DFT results

amorphous InGaZnO4 (cooled at 3 K/ps), Zn atom (bonded to 6 O at 2.04 to 2.46 Å), defect-free, quenched sample 8
functional: HSE06 on r2SCAN geometries
remark: such values missed their lab check; a learned potential made the glass
⁶⁷Zn quadrupolar coupling constant C_Q: -13.1 MHz